Calculated properties

KCuMnS2 (No. 65) by PBE → computed energy gap 0.5 eV